formula; symmetry; system; method; result
TiAl2; I41/amd; under an applied pressure of 15 GPa; PBEsol; density of states within about 0.4 eV of the Fermi energy 0.402 states/eV per atom
La5Nb2O12; C2/m; +1.5% uniaxial strain along [100]; vdW-DF-cx; density of states within about 0.4 eV of the Fermi energy 0.111 states/eV per atom
Mn3Fe7Co2Pd2; P4mm; on the lattice of Mn3Fe7Pt2Pd2; PBEsol; "density of states within about 0.4 eV of the Fermi energy 1.175 states/eV per atom; spin polarisation near the Fermi level -2.86 %"
CaCoNiSi2; P42/mmc; -; LDA; density of states within about 0.4 eV of the Fermi energy 0.658 states/eV per atom